Calculated properties

Formula & Symmetry & System & Theory & Remark & Result \\
\hline
triclinic InPS2Se2 & P1, triclinic & - & PBEsol & - & elastic Debye temperature θ_D 192.6 K \\
monoclinic ordered MgSiP0.5As1.5 & C2, monoclinic & - & r2SCAN & - & V/N 22.7 Å^3/atom \\
orthorhombic BaTa2O6 & Pbam, orthorhombic & - & HSE06 & - & ΔH_f -3.12 eV atom⁻¹ \\
orthorhombic ordered Ge0.5Si2.5C & Amm2, orthorhombic & external pressure of 3 GPa & GFN1-xTB (tight binding) & without LO-TO splitting & highest Γ-point phonon frequency 542 cm-1 \\